Simulation summary

AgBO2 (I-42d), evaluated at temperature T = 600 K by r2SCAN meta-GGA => phonon frequency below which 50% of the heat is carried for a grain size of 100 nm 225 cm⁻¹, phonon frequency below which 90% of the heat is carried for a grain size of 100 nm 578 cm⁻¹
Bi4Te5S (Cm), holes by r2SCAN + spin-orbit coupling (remark: The undoped crystal's own electrons and holes change the coefficient by 10 μV/K or more up to 10¹⁹ per cm³ at 300 K, up to 10²⁰ at 600 K and up to 10²⁰ at 900 K, and the second set's often at heavier doping and lower temperature too. Those values, of which some even have their sign reversed, hang on the gap, and on giving electrons and holes the same relaxation time. r2SCAN usually makes a gap too narrow. HSE06 gives these bands a gap of 0.04 eV) => thermopower at 300 K for a doping level of 1e+18 cm⁻³ 24 μV/K, thermopower at 300 K for a doping level of 1e+19 cm⁻³ 204 μV/K, thermopower at 300 K for a doping level of 1e+20 cm⁻³ 133 μV/K, thermopower at 300 K for a doping level of 1e+21 cm⁻³ 24 μV/K